Calculated properties

Cs3Rb2CuSb2 (space group R-3m) | GGA-PBEsol | calculated bandgap energy 1.0 eV
In2S2Se (space group R-3m, #166) | rMGGAC (remark: doubtful: the run may have ended in a false, metastable or unconverged electronic or spin state) | calculated lowest direct bandgap 1.565 eV